DFT results

the (010) Mg3WO6 surface (#14) was studied in r²SCAN, where its surface energy equals 1.30 J/m2. the (111) Li2MgSi surface (#215) was studied in r²SCAN, where its surface energy equals 0.68 J/m2. the (211) NiZn4 surface (#87) (spin-unpolarized) was studied in r²SCAN, where its surface energy equals 1.28 J/m2. the (10-10) BaSn3O4 surface (#190) was studied in r2SCAN+rVV10, where its surface energy equals 0.55 J/m2. the (111) K3SbS3 surface (#198) was studied in r2SCAN+rVV10, where its surface energy equals 0.40 J/m2. Within r²SCAN, the (201) surface of ZrO2 (P42/nmc) is found to have a surface energy of 1.34 J/m2. In experiments on ZrO2 (tetragonal, P42/nmc), the mean surface energy is 0.9 J/m² (powder, nanostructure, surface enthalpy, nanocrystalline, area from XRD crystallite size, oxide melt solution calorimetry). the (001) LiAg3O4 surface (#65) was studied in r²SCAN, where its surface energy equals 0.69 J/m2. the (001) Sc2Al3 surface (#43) was studied in r²SCAN, where its surface energy equals 1.56 J/m2. Within r²SCAN, the (211) surface of Fe13Rh3 (P4/mmm) is found to have a surface energy of 2.57 J/m2. Within r²SCAN, the (221) surface of BaAu3Cd2 (Cmcm) is found to have a surface energy of 0.69 J/m2. the (20-21) MgRh6P4 surface (#187) was studied in r²SCAN, where its surface energy equals 1.37 J/m2. The (33-1) surface of HgCd2S3 (Cc) was studied in r²SCAN, where its surface energy equals 0.39 J/m2. Within r²SCAN, the (100) K3Nb(O2)4 surface (#121) (remark: may be polar) is found to have a surface energy of 0.55 J/m2. The (111) surface of BaSrAuSi3 (Fmmm) was studied in r²SCAN, where its surface energy equals 0.72 J/m2. Within r2SCAN+rVV10, the (11-20) TlAsF6 surface (#148) is found to have a surface energy of 0.20 J/m2. the (121) ordered HgSn0.5Si0.5P2 surface (#82) was studied in r²SCAN, where its surface energy equals 0.67 J/m2. Within r²SCAN, the (211) Sc4FeAl3 surface (#229) is found to have a surface energy of 1.60 J/m2. the (11-1) Sr2LuPaO6 surface (#14) was studied in r²SCAN, where its surface energy equals 1.10 J/m2. Within r²SCAN, the (10-10) NaSrAs surface (#189) is found to have a surface energy of 0.75 J/m2. The (201) surface of BaMg2F6 (Pnma) was studied in r²SCAN, where its surface energy equals 0.62 J/m2. Within r²SCAN, the (10-10) surface of Zr4TlC3 (P63/mmc) is found to have a surface energy of 1.95 J/m2. Within r²SCAN, the (211) sigma-phase Ta2Al surface is found to have a surface energy of 2.69 J/m2. Within r2SCAN+rVV10, the (110) Sc4MgIn3 surface (#51) is found to have a surface energy of 1.42 J/m2. Within r²SCAN, the (001) surface of In2Ga3As3S3 (Pmm2) is found to have a surface energy of 0.70 J/m2. the (11-20) AgCN surface (#160) was studied in r2SCAN+rVV10, where its surface energy equals 0.18 J/m2. the (100) YRh3C surface (#221) was studied in r²SCAN, where its surface energy equals 1.87 J/m2. the (210) MgCu2-type ZrW2 surface was studied in r²SCAN, where its surface energy equals 3.28 J/m2. Within GGA-PBEsol, the (001) surface of Pd2InAl (P4/mmm) is found to have a surface energy of 1.35 J/m2. The (103) surface of Ga2GeS (I-42d) was studied in r²SCAN, where its surface energy equals 0.77 J/m2. Within r²SCAN, the (01-18) Ti3VC4 surface (#166) is found to have a surface energy of 1.59 J/m2. the (100) PtInGe surface (#216) was studied in r²SCAN, where its surface energy equals 1.03 J/m2. Within r2SCAN+rVV10, the (20-1) surface of Pb3Tb14Se24 (C2) is found to have a surface energy of 0.66 J/m2.